{"compound": "the reaction RuH2(PF3)4* → RuH(PF3)4* + H* on Al-terminated RuAl(100) precovered with 13.6 H per nm²", "system": "1.61 nm² cell", "method": "RPBE//rev-vdW-DF2", "remark": "an adsorbed state may be short-lived; it may split as it lands; only an estimate, as no saddle converged", "activation energy from the adsorbed reactant [eV]": 0.12}
{"compound": "wurtzite AlN", "space_group": "P63mc, hexagonal", "system": "Ti_Al-Be_Al, charge +1, Cs symmetry", "method": "PBEsol at r²SCAN's lattice", "average distance between the defect Be atom and 2 neighboring N atoms [Å]": 1.711}
{"compound": "hydroxylated (110) face of rutile SnO2 with 4.7 terminal OH and 4.7 bridging OH per nm²", "system": "reaction OH* + EtOH → OEt* + H2O (surface group's replacement), 1.29 nm² cell", "method": "transition-state theory on r²SCAN+rVV10", "remark": "not checked against measurements; a lower path may exist; sensitive to the slab's thickness", "base-10 logarithm of the rate constant (s⁻¹) at 100 °C, with the adsorbed state as the initial state": 0.1, "base-10 logarithm of the rate constant (s⁻¹) at 200 °C, with the adsorbed state as the initial state": 2.9, "base-10 logarithm of the rate constant (s⁻¹) at 300 °C, with the adsorbed state as the initial state": 4.7, "base-10 logarithm of the rate constant (s⁻¹) at 400 °C, with the adsorbed state as the initial state": 5.9}
{"compound": "aluminum silicate model compound SiF3-OAl(OH)2(H2O) undergoing Si–O cleavage by HF in aqueous medium", "system": "3 further explicit waters, etchant at 1 mol/L, associative path", "method": "ωB97M-V/SMD//B3LYP-D4", "remark": "this method missed its lab check; in ωB97M-V/SMD it lies below a neighboring minimum, so is no barrier from that side; includes the metal's uptake of water; the metal may hold too few waters; forms with a further bridge, which can be much lower, were left out", "fourth transition-state free energy with respect to infinitely separated reactants (hydrogen transfer, 25 °C) [kJ/mol]": -27.6}
{"compound": "monoclinic ZnGaInO4", "space_group": "P2/m, monoclinic", "system": "N_i, Ga and Zn ordered in rows, charge 0, spin 1/2, about Cs symmetry, nucleus: O with 2 Ga at 1.94 to 2.00 Å and 2 Zn at 1.96 Å, 2.59 Å from the atom with the most spin", "method": "r²SCAN on HSE06 geometries", "C_Q(¹⁷O) [MHz]": 1.65, "net spin within the atom's Voronoi cell [electrons]": 0.002}
{"compound": "orthorhombic PdSi", "space_group": "Pnma, orthorhombic", "system": "freestanding 0.87-nm-diameter nanowire oriented along the [010] direction, 14 atoms per repeat, as Pd7Si7", "method": "r²SCAN", "remark": "this method missed its lab check on elements' work functions", "Φ [eV]": 4.59}
{"compound": "bare tetragonal SrTiO3(001), TiO2-ended", "system": "ordered monolayer of the thiol C4H10S (R-SH → RS* + H*, R = butyl, H* on a surface anion), 4.95 molecules per nm², 3 per cell", "method": "rev-vdW-DF2", "remark": "this kind of calculation missed its lab check; such tilts were far too large; protons moved, so the layer isn't quite the equation's product", "average inclination of the tails to the substrate normal [°]": 27.3}
{"compound": "a-In–Ga–Zn–O with cation ratio In:Ga:Zn = 2:1:1", "system": "Ga atom (bonded to 4 O; 3.77 Å from the defect) at an O vacancy holding two H (charge 0; as two H on metals; the missing O was bonded to 1 In, 2 Ga and 1 Zn; nearest metals Ga at 1.7 Å, Zn at 1.8 Å, In at 2.2 Å, Ga at 3.1 Å and In at 3.7 Å)", "method": "HSE06 on r²SCAN geometries", "remark": "such values missed their lab check; a learned potential made the glass", "NQCC C_Q for Ga-71 [MHz]": 16.6}